Simulation summary

Q: What does r2SCAN+rVV10 give for SiCl4 adsorbed on Ru(0001) precovered with 1 ML H in fcc hollows (intact molecule, surface coverage 0.99 nm^-2)?
A: The deformation energy of the surface is 0.00 eV, the molecular deformation energy on adsorption is 0.00 eV, the interaction energy between the deformed adsorbate and the deformed surface is -0.44 eV, the non-local dispersion part of the adsorption energy is -0.36 eV, the change in zero-point vibrational energy on adsorption is 0.01 eV and the highest harmonic vibrational frequency of the adsorbate is 616 cm-1.